Calculated properties

butanal adsorbed on amorphous SiO2 with 4.1 OH per nm², coverage 0.69 per nm², intact
functional: RPBE-D3//r2SCAN+rVV10
remark: the same calculation in r2SCAN+rVV10 missed its lab check; one small patch, and a learned potential made the glass; the surface is metastable, as it has a lower form; at best metastable, as a reacted form is lower in r2SCAN+rVV10
adsorbate binding energy E_b (more negative = stronger binding): -1.11 eV

HCl at the CH3-terminated Si(111) surface, one CH3 per topmost Si, coverage 0.87 per nm², intact
functional: HSE06-D3//r2SCAN+rVV10
remark: not checked against measurements
adsorbate binding energy E_b (more negative = stronger binding): -0.15 eV

SiHCl3 adsorbed on fluorinated α-Al2O3(0001), with 15.3 bridging F per nm², coverage 0.73 per nm², intact
functional: rev-vdW-DF2//r2SCAN+rVV10
remark: not checked against measurements
adsorbate binding energy E_b (more negative = stronger binding): -0.28 eV